Computed values

With r2SCAN-D4//ωB97X-D3(BJ), we obtain for the gas-phase reaction between TiF4 and atomic H yielding TiF3 and HF by abstraction (remark: the same calculation in ωB97M-V missed its lab check on transition metals' reaction enthalpies) a reaction enthalpy ΔH_r (298 K) of 25.4 kJ/mol.
Calculations on the gas-phase reaction Bi(OEt)3 → BiH(OEt)2 + MeCHO with PBE0-D3(BJ) (remark: not checked against measurements) yield a ΔrH(298 K) of 106.2 kJ/mol and a reaction entropy at 298 K and 1 bar of 174 J/(mol K).
With PW6B95-D3(BJ)//ωB97X-D3(BJ), we obtain for the gas-phase reaction Hf(MeCp)2(CH3)2 + Si(O)(OSiH3)2 → Hf(OSi(CH3)(OSiH3)2)(MeCp)2(CH3) (second reactant: a molecular model of a silanone, which is an Si=O; surface modeled: silica) (remark: not checked against measurements) a reaction enthalpy ΔH_r (298 K) of -403.3 kJ/mol.
Calculations on the gas-phase ligand exchange NbBr5 + SiH2Cl2 → NbBr4Cl + SiH2BrCl with r2SCAN-D4//ωB97X-D3(BJ) (remark: not checked against measurements) yield a reaction enthalpy ΔH_r (298 K) of 4.3 kJ/mol.